Calculated properties

r2SCAN+rVV10 gives InAlNbTe5 in P21 a calculated density of 5.47 g/cm³, a formation energy with respect to competing phases of 22 meV per atom and an atomisation energy per atom of 3.69 eV atom⁻¹.
PBEsol+DMFT at 600 K with a fixed double counting, paramagnetic predicts that Sr₃YFe₄Sn₁₂ in Pm3̄n (double counting: fixed, bands: pbesol, kelvin: 600) has a DMFT gap in the paramagnetic phase of 0.0 eV, a correlation-induced mass enhancement calculated with DMFT of 2.20, a Sommerfeld coefficient γ per formula unit from DMFT of 115.3 mJ/(mol K²), a largest long-lived local moment along one axis in paramagnetic DMFT of 1.15 μ_B and a largest unscreened (instantaneous) local moment along one axis within DMFT of 2.00 μ_B.
DFT-r2SCAN gives Ti₃TaFe₄Sb₄ in P4̄3m a shear modulus G of 70 GPa and a Young's modulus of 176 GPa.
r2SCAN+U gives ZrTiO3 in Ibca an enthalpy of formation of -3.29 eV atom⁻¹.
r2SCAN+rVV10 predicts that ZrAs₂Se₅ in C2/m has a V/N of 24.6 Å^3/atom.
DFT-r2SCAN predicts that FeOs in P6̄m2 has a largest atomic magnetic moment of 2.74 μ_B, a spontaneous magnetization of 0.00 T, an absolute DOS spin polarization at EF of 0.00 % and a lowest energy among non-FM spin configurations, referenced to FM of -259.3 meV per magnetic atom.
DFT-r2SCAN predicts that Zn₃In₂N₄ in R3̄m has an enthalpy of formation of -0.02 eV atom⁻¹.
r2SCAN+rVV10 predicts that antiperovskite Sr₃PbO in Pm3̄m has an enthalpy of formation of -1.70 eV atom⁻¹.